DFT results

[DFT (r2SCAN)] titanium zinc oxide Ti2ZnO (Cmcm): volume = 12.5 Å³ per atom